Simulation summary

- Hf2Zr3N4(10-11) (P-3m1, no. 164), 10.9 Å film: DFT-r2SCAN density of states within about 0.2 eV of the Fermi level 0.409 states/eV per atom
- CeHg3 (P63/mmc, no. 194): DFT-r2SCAN density of states within about 0.2 eV of the Fermi level 1.161 states/eV per atom, spin polarisation near the Fermi level 34.92 %, largest spin moment on one atom 1.027 μB